LAK gives Y on Hf's site in a stack of monoclinic HfO2(010) between Mo(110) electrodes (2.6 Å from the electrode's outer plane at interface 1, at a site bonded to 1 Mo + 5 O, 9.4×10¹³ per cm²) (remark: one site in one model; only its sign was checked against measurements) a change in electron barrier height, ΔΦB,n (positive = higher EWF) of 0.09 eV. DFT-r2SCAN gives Si on Ti's site in a stack of amorphous HfO2 and amorphous SiO2 between TiN(001) electrodes with 1.7 more O per nm² (in the electrode's outer plane at interface 1 (with the amorphous HfO2), at a site bonded to 5 N + 1 O, 8.6×10¹³ per cm²) (remark: one site in one model; only its sign was checked against measurements) a change in electron barrier height, ΔΦB,n (positive = higher EWF) of -0.09 eV. DFT-PBEsol predicts that W on Mo's site in a stack of amorphous Al2O3 between Mo(110) electrodes with 6.2 more O per nm² (in the electrode's outer plane at interface 1, at a site bonded to 6 Mo + 3 O, 8.9×10¹³ per cm²) (remark: one site in one model; another form of the defect shifts it differently; only its sign was checked against measurements) has a change in electron barrier height, ΔΦB,n (positive = higher EWF) of -0.01 eV. DFT-HSE06 gives substitutional Y at the Al site in amorphous Al2O3 between two Ru(0001) electrodes (interface 1, 2.4 Å from the electrode's outermost plane, site bonded to 3 O and 2 Ru, 10.5×10¹³ /cm²) (remark: one site in one model; run without spin; only its sign was checked against measurements) a change in electron barrier height, ΔΦB,n (positive = higher EWF) of 0.00 eV.